DFT results

With hybrid DFT (HSE06), we obtain for Mg incorporated on the Ti sublattice in anatase (TiO2) (charge -1, spin 1/2, about C2v symmetry, nucleus: O with 2 Ti at 2.07 Å and 1 Mg at 2.18 Å, with the most spin) (remark: this charge is never the stable one) an atomic p spin population ρ_p (PAW sphere) of 0.707 electrons. With PBE0-D3(BJ)/SMD//B3LYP-D4, we obtain for HF2⁻-mediated Ge–O cleavage of Ge(OH)2F-OSiH3, a cluster model of oxidized SiGe, in aqueous solution (associative pathway, 3 additional explicit waters, etchant concentration 1 mol/L) (remark: this method missed its lab check) a Gibbs free energy change at 25 °C on going from the separated reactants to transition state 4 (breaking of the Ge-O bond) of 12.2 kJ mol⁻¹ and a G(product complex) − G(separated reactants) at 25 °C of -10.4 kJ mol⁻¹. Calculations on the gas-phase dissociation (CF3)2C=CH2⁻ → CF3CCH2 + CF3⁻ (parent molecule: hexafluoroisobutene) with ωB97M-V//ωB97X-D3(BJ) (remark: not checked against measurements) yield a 0 K dissociation energy of 3.19 eV. With r²SCAN on HSE06 geometries, we obtain for Be incorporated on the Si sublattice in α-quartz SiO2 (charge -1, spin 1/2, about C1 symmetry, nucleus: Si with 4 O at 1.61 to 1.62 Å, 1.61 Å from the atom with the most spin) a net unpaired spin inside the atomic Voronoi polyhedron of 0.002 electrons. Calculations on adsorbed TiI4 on an unsupported MoS2 monolayer (molecular adsorption, coverage 0.72 nm⁻²) with r²SCAN+rVV10 yield an adsorbate net charge from Bader analysis of 0.04 e and a vacuum energy level shift on adsorption of -0.05 eV. With LAK, we obtain for pyrite-type SiP2 (space group Pa-3) (relaxed using the r2SCAN functional) an average Fermi velocity of 4.79 ×10⁵ m/s. With RPBE ΔSCF on r²SCAN+rVV10 geometries, we obtain for a Cl atom (bonded to Ti; one of 4 alike) of gaseous titanium tetrachloride (TiCl4) (isolated gas-phase molecule) a Cl 2p3/2 BE (vs. E_vac, one-point calibration to experiment) of 205.91 eV and a Cl 2p3/2 BE shift (reference: Cl attached to H in HCl vapor) of -1.48 eV. With r²SCAN+rVV10, we obtain for the added Zn atom (originally bonded to 5 F) carrying 1 acac (the surface has 1 F fewer) on (110) surface of ZnF2 with one extra ZnF2 unit (A = 1.65 nm² per surface cell) an atomic charge of Zn from Bader analysis of 1.47 e, a total ligand charge by Bader partitioning of -0.62 e, an outward atomic displacement of Zn of 0.30 Å, a d_min(Zn–surface) of 1.94 Å and a CN of Zn to the surface (remaining bonds, excluding ligands) of 3. Calculations on gaseous Si(nPr)(OMe)3 (name: trimethoxy(propyl)silane) with ωB97M-V without VV10//ωB97X-D3(BJ) yield a dipole moment μ of 1.01 D. With scalar-relativistic MP2, we obtain for the bromine–mercury neutral-atom pair in isolation (energies in the center-of-mass system, classical scattering by the repulsive branch of the lowest state identified) (remark: not checked against measurements) a diffusion cross-section Q⁽¹⁾ at E = 100 eV of 5.10 Å², a diffusion cross-section Q⁽¹⁾ at E = 300 eV of 3.32 Å², a diffusion cross-section Q⁽¹⁾ at E = 1000 eV of 1.90 Å² and a diffusion cross-section Q⁽¹⁾ at E = 3000 eV of 1.04 Å². Calculations on CdI2-type RhTe2 (relaxed using the r2SCAN functional) with DFT-PBEsol (remark: without dispersion, so weakly bound layers or chains may lie too far apart) yield a product of bulk resistivity and electron mean free path for current along a, with constant mean free path of 11.6 ×10⁻¹⁶ Ω m², a product of bulk resistivity and electron mean free path for current along c, with constant mean free path of 22.5 ×10⁻¹⁶ Ω m² and a ρλ (constant λ, from direction-averaged σ) of 13.8 ×10⁻¹⁶ Ω m². Calculations on a shorted capacitor of polar (Pca21) Hf0.5Zr0.5O2 (111) between Rh(111) electrodes (8 cation planes thick, ordered alloy, fcc Rh strained to fit the film, abrupt single-domain model, polarization counted from cubic fluorite, planes counted from the interface that the polarization points away from) with r²SCAN+rVV10 (remark: not checked against measurements) yield a cation ⟨q_Bader⟩ in cation layer 7 of 2.67 e and a cation ⟨q_Bader⟩ in cation layer 8 of 2.54 e. Calculations on the I_2 stacking fault on (0001) in BeO (space group P6_3mc) (3% tensile strain normal to the plane, including the work done against the constant normal stress, periodic repeat of 50 Å) with TASK on r²SCAN geometries (remark: not checked against measurements) yield a calculated band gap reduction of 0.084 eV, a valence band maximum relative to that of the perfect crystal of 0.055 eV and a CBM shift relative to the perfect crystal of -0.030 eV. Calculations on NiAl thermal ALD (Ni(Me-amd)2/purge/Al(CH3)2Cl/purge/H2/purge) on NiAl(110) with mixed Al/Ni termination (doses: 10 Pa for 2 s then 100 Pa for 10 s then 100 Pa for 10 s, with 5 s purges, Me-amd: N,N'-dimethylacetamidinate) with a mean-field microkinetic model on rev-vdW-DF2 (worse than guessing on published processes) (remark: this model missed its lab check; growth from the precursor alone may be false; the precursor already loosens a ligand as it lands; the model has no sink for the precursor's carbon, so any that stays limits growth; self-limited growth, off the film's composition, with solid C favoured) yield a net Al GPC at 100 °C of 0.00 atoms/nm² and a net Ni GPC at 100 °C of 4.4 atoms/nm². Calculations on nitrogen substituting for oxygen in amorphous indium gallium zinc oxide (In:Ga:Zn = 1:1:2) (O site originally coordinated by two Ga at 1.86 and 1.88 Å and one Zn at 1.99 Å) with HISS (remark: a learned potential made the glass; not checked against measurements, and a related check on crystals missed; a single hole may be bound too weakly; one site in one model; includes a lasting rearrangement of the glass) yield an effective U of the defect of 1.20 eV. Calculations on a Zn atom (neighbours O at 1.91, 2.09 and 2.09 Å; H at 1.60 Å; nearest metal Ga at 2.82 Å; 1.6 Å from the defect) at an O vacancy holding one H (charge -1; as H on metal; the missing O was bonded to 2 In and 1 Zn; nearest metals In at 1.8 Å, In at 1.8 Å, Zn at 2.0 Å, Ga at 3.0 Å and Ga at 3.4 Å) in amorphous InGaZnO4 cooled from the melt at 3 K/ps with HSE06 ΔSCF on r²SCAN geometries (remark: not checked against measurements; a learned potential made the glass; metals trap two of the electrons, and in HSE06 such forms are almost never as stable as charge +1; without the cell's charged background, about 0.2 eV higher per unit of positive charge) yield a ΔBE(Zn 2p) relative to the Zn mean in the defect-free film of 0.22 eV.